DFT results

compound & system & theory & remark & smallest bond length d(O–Al) [angstrom] & largest bond length d(O–Al) [angstrom] \\
\hline
clean amorphous Al$_{2}$O$_{3}$ surface & surface O atom (bonded to 3 Al; 1.3 Å below the adsorbate-free surface's top heavy atom) beside intact adsorbed MeOH, surface coverage 0.90 nm⁻² & r²SCAN+rVV10 & one small patch, and a learned potential made the glass; at best metastable, as a reacted form is lower & 1.71 & 2.06 \\